Crystal, Functional, Remark, Minimum thermal conductivity at 300 K (Cahill-Pohl model) [W/m-K], Cahill-Pohl minimum thermal conductivity at high temperature [W/m-K], Longitudinal speed of sound [km s⁻¹], Transverse sound speed cT [km s⁻¹]
Ti-Hf-Bi-O glass (cation ratio Ti:Hf:Bi = 81:11:8), r²SCAN+rVV10, a learned potential made the glass, 1.1, 1.3, 5.83, 3.09
"HfAlON glass (25.9 at.% Hf, 14.6 at.% Al, 31.6 at.% O and 28 at.% N)", r²SCAN+rVV10, a learned potential made the glass, 0.99, 1.1, 5.19, 2.73
Ta-La-O glass (cation ratio Ta:La = 76:24), r²SCAN+rVV10, a learned potential made the glass, 0.73, 0.78, 3.99, 2.12
"Te-S-Ga glass (33 at.% S and 17 at.% Ga, balance Te)", r²SCAN+rVV10, a learned potential made the glass; the alloy has partly unmixed; its conductivities tend to be high, 0.31, 0.31, 2.57, 1.42
"B-Si-N-O glass (30 at.% Si, 19 at.% N and 9 at.% O, balance B, density 2.638 g/cm³)", r²SCAN+rVV10, a learned potential made the glass, 1.6, 2.3, 9.47, 5.48
"HfSiZrON glass (21.8 at.% Hf, 8.6 at.% Si, 5.4 at.% Zr, 49.4 at.% O and 14.8 at.% N)", r²SCAN+rVV10, a learned potential made the glass, 0.94, 1.0, 4.93, 2.62
Hf-Si-Ti-O glass (cation ratio Hf:Si:Ti = 64:30:6), r²SCAN+rVV10, a learned potential made the glass, 0.91, 1.0, 4.72, 2.57
"S-Se-P glass (24 at.% Se and 13 at.% P, balance S)", r²SCAN+rVV10, a learned potential made the glass; its conductivities tend to be high, 0.29, 0.29, 2.36, 1.24